Simulation summary

Calculations on a N substitutional on O in monoclinic ZrO2 (P21/c) (charge +2, spin 1/2, on the O site with 3 Zr at a mean 2.09 Å, about C1 symmetry, nucleus: O with 1 N at 1.38 Å and 3 Zr at 2.29 to 2.30 Å, 1.38 Å from the atom with the most spin) with HSE06 hybrid DFT yield a net p spin on the atom (in its PAW sphere) of 0.093 electrons. With LAK on r2SCAN geometries, we obtain for a Ga atom (bonded to 4 O; 3.80 Å from the defect) at interstitial H (charge +1; as a hydroxyl; nearest metals Ga at 2.5 Å, Zn at 2.6 Å, In at 2.7 Å, Zn at 2.8 Å and In at 3.0 Å) in amorphous In-Ga-Zn oxide (In:Ga:Zn = 2:1:1) (remark: such values missed their lab check; a learned potential made the glass; includes a lasting rearrangement of the glass) a quadrupole coupling C_Q of ⁷¹Ga of 11.6 MHz. Calculations on Si nitride Si-N bond cleavage by HF2⁻ (Si(NHSiH3)2(NH2)-NH2 cluster, aqueous phase) (microsolvated by 3 extra waters, 1 mol/L etchant, associative route) with DLPNO-CCSD(T)/CBS//B3LYP-D4 plus ωB97M-V/SMD solvation (remark: this method missed its lab check; ωB97M-V's Si-N barriers are far below those from measured etch rates) yield a Gibbs energy barrier at 25 °C (largest rise from the reactants or any minimum reached first) of 40.2 kJ/mol and a log10 of the Eyring rate per bond in s⁻¹ (25 °C, 1 mol/L of etchant) of 5.7. With r2SCAN+rVV10, we obtain for the reaction Hf-O + NH3 → Hf-NH2 + H-O of one molecule with one Hf-O bond in HfSiO4 in non-crystalline form (at one 2.11 Å bond picked as typical, with the attacked Hf bonded to 6 O, and the leaving O to 1 Si and 2 Hf at angles of 92° and 135° to the bond, before the molecule comes) (remark: a learned potential made the glass) a Bader charge of the attacked Hf of 2.69 e and a Bader charge of the leaving O of -1.49 e. Calculations on LiRuGa2 (Fm-3m) with r2SCAN + Boltzmann transport (remark: this method missed its lab check) yield an electron mean free path at 295 K, as ρλ over the phonon-limited resistivity of 3.77 nm and a current-weighted electron mean free path at 295 K of 4.17 nm. Calculations on the reaction Mo(CO)6 → Mo(CO)5* + CO at a full inhibitor layer of trimethoxy(propyl)silane (bound by Si(nPr)(OMe)3 + H* → SiC5H13O2* + CH4O; 2.8 per nm²), less one molecule per cell, on amorphous SiO2 with 4.1×10¹⁴ OH/cm² (lateral cell area: 1.45 nm²) with ωB97M-V//r2SCAN+rVV10 (remark: not checked against measurements; one patch of a glass that a learned potential made; the slab has a lower form) yield a transition-state energy (relative to the separated reactants) of 0.39 eV, an activation barrier (from the adsorbed state) of 1.16 eV, a shift of the transition-state energy by the inhibitor (inhibited less uninhibited surface, each at its best site) of 0.18 eV, a reaction energy (from the separated reactants to the adsorbed products) of -0.03 eV and a reaction energy (from the separated reactants to the separated products) of -0.01 eV. With PBE0-D3(BJ)//ωB97X-D3(BJ), we obtain for the gas-phase dissociative electron attachment e⁻ + nHexNH2 → CH3CH2CH2CH2CH2⁻ + CH2NH2 (parent molecule: hexylamine) (remark: not checked against measurements) a thermochemical threshold energy at 0 K of 3.48 eV. Calculations on gaseous V(iPr)Cl3 (name: trichloro(isopropyl)vanadium) with ωB97M-V//ωB97X-D3(BJ) yield a V 3d share of the orbital emptied by vertical ionization of 77 %, a Cl 3p share of the orbital emptied by vertical ionization of 19 % and a root-mean-square radius of the orbital emptied by vertical ionization of 1.3 Å. With B2GP-PLYP-D3(BJ)//ωB97X-D3(BJ), we obtain for gaseous SiMe2(iBu) (name: isobutyldimethylsilicon) (remark: not checked against measurements) a vertical ionization energy of 7.02 eV, an adiabatic ionization energy of 5.92 eV, a vertical electron affinity of 0.25 eV and an anion vertical detachment energy of 1.40 eV. Calculations on the reaction [C5H7O2]* + Ru(tmm)(CO)3 → [C5H7O2]Ru(tmm)(CO)2* + CO (Ru(tmm)(CO)3 = tricarbonyl(trimethylenemethane)ruthenium) at a full inhibitor layer of acetylacetone (enol) (bound by Hacac → C5H7O2* + ½ H2; 2.5 per nm²) on clean Ru(0001) (lateral cell area: 1.57 nm²) with optB88-vdW//r2SCAN+rVV10 (remark: not checked against measurements) yield a transition-state energy (relative to the separated reactants) of 0.85 eV, an activation barrier (from the adsorbed state) of 1.54 eV, a reaction energy (from the separated reactants to the adsorbed products) of 0.54 eV and a reaction energy (from the separated reactants to the separated products) of 0.79 eV. With harmonic transition-state theory on rev-vdW-DF2, we obtain for the reaction W(CH2)* → W* + CH2* on Si-terminated tetragonal WSi2(112) (remark: this method missed its lab check on barriers) a log10 of the forward rate constant in s⁻¹ (200 °C) of -1.0, a log10 of the forward rate constant in s⁻¹ (300 °C) of 1.4 and a log10 of the forward rate constant in s⁻¹ (400 °C) of 3.2. Calculations on Si substituting for P at the (111) coherent twin boundary in BP (F-43m) (rotational twin, defect charge q = -1) with PBEsol on rescaled r2SCAN geometries (VASP) (remark: not checked against measurements; uncertain by about 0.005 eV from the potential step across the fault) yield a segregation energy (on the site nearest the fault plane, negative if bound, from the side of the polar fault on which the guest's energy is lower) of -0.057 eV. With rev-vdW-DF2, we obtain for the surface reaction SiHN(CH3)2_ads → N(CH3)2_ads + SiH_ads over Mo(111) a N-Si distance in the transition state (breaking bond) of 2.52 Å, a magnitude of the transition state's imaginary frequency (rigid slab) of 183 cm-1, a net Bader charge on the adsorbate in the transition state of -0.77 e and a zero-point correction to the forward barrier of -0.06 eV. With ωB97M-V//ωB97X-D3(BJ), we obtain for the gas-phase ion-pair formation e⁻ + Ge(OH)(OiPr) → Ge(OH)⁻ + OiPr⁺ (rearranged) + e⁻ (remark: not checked against measurements) a thermochemical threshold energy at 0 K of 9.05 eV. With r2SCAN+rVV10, we obtain for the reaction O-H* + HfCp2Cl2 → O-Hf(C5H5)Cl2* + CpH (HfCp2Cl2 = dichlorobis(cyclopentadienyl)hafnium) on amorphous Ta2O5 with 4.7×10¹⁴ OH/cm² (lateral cell area: 1.27 nm²) (remark: not checked against measurements; one patch of a glass that a learned potential made; the slab has a lower form) a reaction energy (from the separated reactants to the adsorbed products) of -1.33 eV, a reaction energy (from the separated reactants to the separated products) of -0.75 eV and a desorption energy of the gaseous product of 0.58 eV. Calculations on the reaction Zn* + 2 F* + 2 HNMe2(g) → Zn vacancy + Zn(NMe2)2(g) + 2 HF(g) at a top Zn atom (originally bonded to 5 F) on (110) ZnF2 (lateral cell area of 1.65 nm²) with ωB97M-V//r2SCAN+rVV10 (remark: r2SCAN+rVV10 missed its lab check on which materials etch) yield an overall reaction energy per atom removed of 5.11 eV. With ωB97X-D3(BJ), we obtain for the complex formed by TiF4 and SiH3N(CH3)2 in the gas phase before they exchange ligands to produce Ti(N(CH3)2)F3 and SiH3F (S = 0) a Si-F distance (bond that the reaction forms) of 2.94 Å and a Si-F Mayer bond order (bond that the reaction forms) of 0.00. Calculations on one Mg-for-Si substitution 4.2 Å deep in TaSi2(10-12) with Si termination with r2SCAN+rVV10 on rescaled rev-vdW-DF2 geometries (remark: the same calculation in rev-vdW-DF2 missed its lab check on pure metals) yield a substitution energy (Mg taken from solid Mg, Si returned to solid Si) of 1.60 eV. Calculations on a free-standing (001) film of 6 cation layers cut from polar orthorhombic (Pca21) Hf0.5Zr0.5O2 (polar axis c, Hf and Zr in alternate planes, 1×2 cell, with 2 × (OH⁻ added on the positive face and H⁺ added on the negative face), doped with 2 Y for Hf and 1 O vacancy per 53 Å² cell, dopants in the outermost cation layer at the polarization's negative face) with one-shot HSE06 on r2SCAN+rVV10 orbitals and geometries (remark: not checked against measurements) yield a solution energy (taking up bixbyite Y2O3 and giving off monoclinic HfO2) of -0.371 eV per Y. Calculations on an intermediate of the gas-phase insertion SiHCl3 + SiH2 → SiH3SiCl3 (singlet, with both the old and the new bonds) with PW6B95-D3(BJ)//ωB97X-D3(BJ) (remark: not checked against measurements) yield an enthalpy at 298 K relative to the separated reactants of -89.4 kJ/mol. With r2SCAN+rVV10, we obtain for (dimethylamino)trimethylsilane adsorbed on bare Co(0001) (0.84 nm² cell) a shortest distance from the molecule's N to the surface's Co of 2.25 Å, an elongation of the molecule's most stretched Si-N bond on adsorption of 5 % and a net Bader charge of the adsorbed molecule of -0.02 e. Calculations on neutral loss of OH on electron ionization of gaseous GeH(OH)2 (products: GeH(OH)⁺ + OH + 2 e⁻) with B2GP-PLYP-D3(BJ)//ωB97X-D3(BJ) (remark: not checked against measurements) yield a thermochemical threshold energy at 0 K of 11.73 eV. Calculations on P on Cu's site in Cu (Fm-3m) (108-site supercell) with r2SCAN meta-GGA yield a Bader charge of P of -0.57 e, a shortest P-Cu distance of 2.53 Å, a displacement of P off the lattice site of 0.00 Å, a coordination number of P of 12, a relaxation volume of 1.1 Å³ and an isotropic value of the elastic dipole tensor of 1.2 eV. With HSE06 ΔSCF on r2SCAN geometries, we obtain for an O atom (neighbours Zn at 2.06 Å (which has 4 O), In at 2.11 Å (6 O), In at 2.23 Å (6 O), In at 2.29 Å (6 O)) in amorphous phase of InGaZnO4 (3 K/ps quench) (defect-free, melt-quenched sample 8) (remark: not checked against measurements; a learned potential made the glass) a core-level O 1s binding-energy shift (relative to its element's mean in the defect-free film) of -0.43 eV. With ωB97M-V//ωB97X-D3(BJ), we obtain for the loss of F⁻ from ZrF4(NH3) on gas-phase electron attachment to leave neutral ZrF3(NH3) (remark: not checked against measurements) a thermochemical threshold energy at 0 K of 3.44 eV. With DD-r2SCAN, we obtain for a N substitutional on O next to H in an interstitial position in monoclinic HfO2 (O site, CN = 3 (Hf), d_avg = 2.08 Å, M = 0 μB (q = +2), 1 μB (q = +1)) (remark: a lower electronic state was found; one charge is never the lowest (negative U); the carrier changes its orbital on the way; one vibration describes it poorly; such barriers missed their lab check, and real ones can be far lower) a Marcus capture barrier (electron capture at charge +2) of 0.06 eV. Calculations on a Hf substitutional on Si in zinc-blende SiGe (F-43m) (an ordered alloy, charge 0, atom: Ge with 3 Si at 2.38 to 2.39 Å and 1 Hf at 2.59 Å, 2.6 Å from the defect) with r2SCAN ΔSCF (remark: such values missed their lab check; one k-point can split like atoms by about 0.3 eV) yield a core-level Ge 2p binding-energy shift (relative to the perfect crystal) of -0.48 eV, an initial-state part of the Ge 2p shift (relative to the perfect crystal) of -0.41 eV and a final-state (screening) part of the Ge 2p shift (relative to the perfect crystal) of -0.07 eV. With r2SCAN+rVV10, we obtain for the reaction Si-O + HF → Si-F + H-O of one molecule with one Si-O bond in organosilicate glass (SiCOH) with 25% of its bridges as Si-CH2-Si (Si32C16O48H32 model) (at one 1.63 Å bond picked for a low transition state, with the attacked Si bonded to 3 O and 1 C, and the leaving O to 2 Si at an angle of 138° to the bond, before the molecule comes) (remark: the glass is a bond-switching model) a Bader charge of the attacked Si of 3.14 e and a Bader charge of the leaving O of -1.64 e. With r2SCAN-D4/SMD//B3LYP-D4, we obtain for the combined attack of HF and H3O⁺ on a GeCl2(OH)-OGeH3 cluster representing GeO2 with Ge–O bond rupture in aqueous medium (associative reaction path, 1 M etchant as a preformed complex, 3 added explicit waters) (remark: this method missed its lab check; no saddle was found, so a constrained structure stands in for it) a Gibbs energy of the third transition state relative to the separated reactants (Ge-O breaks, 25 °C) of 28.7 kJ/mol. Calculations on WCl6/hydroxylated anatase TiO2(001), terminal OH density 4.7 nm⁻² (adsorbed without dissociation, 0.78/nm²) with r2SCAN+rVV10 (remark: the real surface's reconstruction is left out) yield a net Bader charge on the adsorbate of 0.01 e and a vacuum level shift on adsorption of -0.21 eV. With r2SCAN-D4//ωB97X-D3(BJ), we obtain for the gas-phase dissociative electron attachment e⁻ + SiF(OMe)3 → Si(OMe)3⁻ + F (remark: not checked against measurements) a thermochemical threshold energy at 0 K of 5.65 eV. With r2SCAN-D4//ωB97X-D3(BJ), we obtain for the gas-phase ion-pair formation e⁻ + Zn(NCO)2 → Zn(NCO)⁺ + NCO⁻ + e⁻ (remark: not checked against measurements) a thermochemical threshold energy at 0 K of 9.93 eV.